When lanthanum nickel dicarbide in #38 is calculated with PBE with spin-orbit coupling, the average spin-splitting energy ΔE at EF in PBE is 57 meV.
We ran PBE with spin-orbit coupling on Rh6Bi2As3 in P-6m2 and found that its average spin-splitting energy ΔE at EF in PBE is 71 meV.
We ran PBE with spin-orbit coupling on CsAgBi3 in #107 and found that its average spin-splitting energy ΔE at EF in PBE is 242 meV.
When Li2MgIrGe in #160 is calculated with PBE with spin-orbit coupling, the average spin-splitting energy ΔE at EF in PBE is 216 meV.